First-principles data

At the r²SCAN level, Gd/Nb co-doped tetragonal Hf$_{0.5}$Zr$_{0.5}$O$_2$ (P42/nmc) with 12.5% Gd and 12.5% Nb on the cation sites (fully relaxed Hf$_{12}$Zr$_{12}$Gd$_4$Nb$_4$O$_{64}$ supercell, one special quasi-random structure) (remark: not checked against measurements) shows an orientationally averaged ε$_∞$ of 4.94. At the HSE06 level, polar orthorhombic (Pca21) Hf0.5Zr0.5O2 with Y on 3.12% of the cation sites and H on 1.56% of the anion sites (stress-free, one quasi-random Zr16Hf15YO63H cell) (remark: not checked against measurements) shows an orientationally averaged ε$_∞$ of 4.54. According to r²SCAN, tetragonal (P42/nmc) ZrO2 with Ca on 3.12% of the cation sites and compensating vacancies on 1.56% of the O sites (stress-free, one quasi-random Zr31CaO63 cell) (remark: not checked against measurements) has an orientationally averaged ε$_∞$ of 5.01. According to r²SCAN, t-phase (P42/nmc) HfO$_2$ with Y and Ce dopants on 12.5% and 6.25% of the cation sites and compensating vacancies on 3.12% of the O sublattice (fully relaxed Hf$_{26}$Y$_4$Ce$_2$O$_{62}$ supercell, one special quasi-random structure) (remark: not checked against measurements; the tetragonal cell is distorted, and is tetragonal only on average) has an orientationally averaged ε$_∞$ of 4.74. According to HSE06, silicon-doped Hf$_{0.5}$Zr$_{0.5}$O$_2$, monoclinic P21/c polymorph, 9.38% cation-site doping (fully relaxed Zr$_{15}$Hf$_{14}$Si$_3$O$_{64}$ supercell, one special quasi-random structure) (remark: not checked against measurements; the monoclinic phase is strongly distorted) has an orientationally averaged ε$_∞$ of 4.29. According to LDA, Ga/Ta co-doped tetragonal Hf$_{0.5}$Zr$_{0.5}$O$_2$ (P42/nmc) with 6.25% Ga and 6.25% Ta on the cation sites (fully relaxed Hf$_{14}$Zr$_{14}$Ga$_2$Ta$_2$O$_{64}$ supercell, one special quasi-random structure) (remark: not checked against measurements; the cell is held, and may deform if free) has an orientationally averaged ε$_∞$ of 5.37. At the r2SCAN+rVV10 level, Sc,F-codoped monoclinic HfO$_2$ (P21/c) with Sc on 6.25% of cation sites and F on 3.12% of anion sites (fully relaxed Hf$_{30}$Sc$_2$O$_{62}$F$_2$ supercell, one special quasi-random structure) (remark: not checked against measurements) shows an orientationally averaged ε$_∞$ of 4.51. At the PBEsol level, Fe-doped monoclinic ZrO$_2$ (P21/c) with Fe on 6.25% of cation sites and charge-compensating vacancies on 1.56% of O sites (fully relaxed Zr$_{30}$Fe$_2$O$_{63}$ supercell, one special quasi-random structure) (remark: not checked against measurements) shows an orientationally averaged ε$_∞$ of 5.44. According to r2SCAN+rVV10, W-substituted orthorhombic Pca2_1 Hf$_{0.5}$Zr$_{0.5}$O$_2$ (W on 12.5% of cation sites) compensated by vacancies on 6.25% of cation sites (fully relaxed Zr$_{14}$Hf$_{12}$W$_4$O$_{64}$ supercell, one special quasi-random structure) (remark: not checked against measurements; the polar phase is strongly distorted) has an orientationally averaged ε$_∞$ of 4.91. According to r²SCAN, tetragonal (P42/nmc) Hf0.5Zr0.5O2 with Ti on 6.25% of the cation sites (clamped to the polar phase's (001) plane at -1% biaxial strain, in its own lowest orientation, one quasi-random Hf15Zr15Ti2O64 cell) (remark: not checked against measurements; the tetragonal cell is distorted, and is tetragonal only on average) has an orientationally averaged ε$_∞$ of 4.95. At the r2SCAN+rVV10 level, Ba-doped monoclinic ZrO$_2$ (P21/c) with Ba on 3.12% of cation sites and charge-compensating vacancies on 1.56% of O sites (fully relaxed Zr$_{31}$BaO$_{63}$ supercell, one special quasi-random structure) (remark: not checked against measurements) shows an orientationally averaged ε$_∞$ of 4.87. At the PBEsol level, a tetragonal (P42/nmc) HfO$_2$ supercell with 12.5 Al atoms per 100 cation sites and 3.12 compensating vacancies per 100 O sites, with the dopants filling consecutive cation planes stacked along [001] of the polar phase (Hf$_{28}$Al$_4$O$_{62}$ cell at its equilibrium lattice parameters) (remark: not checked against measurements; the tetragonal cell is distorted, and is tetragonal only on average) shows an orientationally averaged ε$_∞$ of 4.81.